{"formula": "monoclinic Cu2SiS3", "sg": "Cc, no. 9", "case": "electrons", "xc": "r2SCAN + SOC", "highest power factor over relaxation time (with a coefficient of at least 100 microvolt per K, 300 K) [×10¹⁰ W/(m K² s)]": 12}